Calculated properties

formula; symmetry; theory; remark; magnetization M [Bohr magnetons per atom]
BaLaMgFeO5; P4mm; DFT-HSE06; -; 0.00
Ge5SeS4; Cm; DFT-r2SCAN; -; 0.00
Ti10Mo7Al47; Pmmm; DFT-r2SCAN; -; 0.00
Ag4Mg7Ga4SnSe16; P1; HSEsol; -; 0.00
KGdOF2; Pnma; DFT-r2SCAN; -; 0.00
LuNi; Cmcm; DFT-r2SCAN; -; 0.00
LaBiGa2O6; Cmc2_1; DFT-r2SCAN; -; 0.00
NbIrPt6B; P4/mcc; r2SCAN+rVV10; -; 0.00
InAl(PO4)2; C2/m; DFT-r2SCAN; -; 0.00
Ag2(BF4)F2; Pmc2_1; DFT-r2SCAN; the magnetic order is undecided; 0.11
Sc2Hf4TaN8; I4/mmm; DFT-r2SCAN; -; 0.00
AuGaO2; P6_3/mmc; DFT-r2SCAN; -; 0.00